Calculated properties

compound; space group; functional; net magnetic moment μ [μ_B/atom]
LiZnP; F-43m; r²SCAN; 0.00